{"compound": "fluorinated m-HfO₂(1̄11) (18.3 F/nm²)", "system": "one impact of a neutral 15 eV Ar atom, incident along the normal, aimed at a point 0.1 Å from the highest atom, which is F, on a line that passes 0.08 Å from F 1.8 Å above the top and 0.69 Å from Hf at the top, slab at 0 K, depths below the host's highest atom, negative above it", "method": "r²SCAN molecular dynamics", "remark": "one trajectory, not a mean", "nearest-neighbor distance of the projectile at t = 1.3 fs [Å]": 3.24, "nearest-neighbor distance of the projectile at t = 8.9 fs [Å]": 2.59, "nearest-neighbor distance of the projectile at t = 16.7 fs [Å]": 1.98, "nearest-neighbor distance of the projectile at t = 26.3 fs [Å]": 1.67, "nearest-neighbor distance of the projectile at t = 28.7 fs [Å]": 1.71, "nearest-neighbor distance of the projectile at t = 69.6 fs [Å]": 3.16}